| compound | space group | system | functional | remark | result |
|---|---|---|---|---|---|
| Cr$_2$BeSiB$_2$ | Amm2, no. 38 | - | isotropic Eliashberg theory in r2SCAN | - | r2SCAN superconducting transition temperature from isotropic Eliashberg theory 0.0 K |
| Bi$_2$O$_2$ICl$_2$ | P$\bar{1}$, no. 2 | - | r2SCAN+rVV10 | - | magnetic moment per atom 0.00 μB per atom |
| Ba4ZnGaN4 | C2/m | - | optB86b-vdW | - | formation energy per atom -0.62 eV/atom |
| Be$_2$SiS$_4$ | P2$_1$, no. 4 | - | HSE06 | - | calculated smallest direct band-gap energy E$_g$,dir 3.84 eV |
| Tl$_5$AgS$_8$ | P$\bar{4}$, no. 81 | - | r2SCAN+rVV10 | - | formation energy per atom -0.17 eV/atom |
| Al$_3$Ti$_8$O$_{16}$ | P$\bar{4}$m2, no. 115 | wavelength: 633, thickness: 10 | r2SCAN | only rough, in a semimetal | intermediate-to-maximum principal plasma frequency ratio 0.61 |
| In7AlO12 | P42/nmc | - | HSE06 | - | calculated smallest direct band-gap energy E$_g$,dir 2.55 eV |
| Fe$_4$Pd$_3$Au | I4/mmm, no. 139 | - | r2SCAN | - | highest magnetic moment on any atom 3.25 μB; net magnetization 1.42 T; Fermi-level spin polarization magnitude 61 %; FM stabilisation energy against the most favourable competing order 84 meV per magnetic atom |
| Li2PtAl | F-43m | - | r2SCAN | - | ρ 7.21 g/cc; E$_{compound}$ − E$_{competing}$ phases -18 meV/atom; crystal binding energy relative to isolated atoms 3.83 eV/atom; DOS at E$_F$ 0.33 per eV per atom |
| InGeSiAs | Pmn2$_1$, no. 31 | - | r2SCAN+rVV10 | - | G 42 GPa; Young modulus 105 GPa |
| AgCuAl$_2$Te$_4$ | I$\bar{4}$, no. 82 | - | ensemble Monte Carlo (on r2SCAN's valleys corrected by HSE06) | - | electron velocity roll-off from the peak field E$_p$ to 2E_p 18 %; peak electron drift velocity 1.23 10⁷ cm/s; field required for 90% of maximum electron velocity 9.7 kV/cm; longitudinal electron mobility (∥ E, Monte Carlo) 1700 cm²/(V s); average electron energy at 100 kV/cm 0.390 eV; average electron velocity over the first 50 nm at 100 kV/cm 1.71 10⁷ cm/s |
| Na3Be3GeAs2 | P-62m | spin-orbit: if heavy | r2SCAN | - | r2SCAN electron-phonon resistivity at 300 K in the lowest-resistivity direction, including any SOC correction 45.89 μΩ·cm; ρ$_{max}$/ρ$_{min}$ over directions (r2SCAN, SOC-corrected where applicable) 1.36; electrical resistivity due to phonon scattering at 77 K in the Ziman approximation, using r2SCAN with any correction for spin-orbit interaction 8.14 μΩ·cm; temperature coefficient of resistivity (TCR) due to electron-phonon scattering at 300 K 0.417 % per K; electron transport relaxation time τ$_{tr}$ at 300 K (Drude model, r2SCAN, incl. any SOC correction) 8.5 fs; plasma frequency ω$_p$ (r²SCAN, with any spin-orbit correction) 3.22 eV |
| 2H-MoTe2 | P63/mmc | temperature: 600, bands: hse06, carriers: holes, doping: 19 | strained cells' levels (r2SCAN, without spin-orbit coupling) | - | deformation potential constant for holes 2.9 eV |
| LiYSn3Te5 | R3m | - | HSE06+D3 | - | magnetic moment per atom 0.00 μB per atom |
| BaCdGaF$_7$ | C2/c, no. 15 | temperature: 300 | r2SCAN | - | c-axis κ$_{lat}$ at 300 K from first-principles Boltzmann transport (r²SCAN) 0.89 W/mK |
| Zr2(BO4)(PO4) | I-4m2 | - | r2SCAN | - | G 110 GPa; Young modulus 282 GPa |